Simulation summary

Compound & Case & Theory & Metastable transition level above valence band (+1/0) [eV] \\
\hline
zircon-type ZrSiO$_4$ & F substitutional on O & r²SCAN & 4.99 \\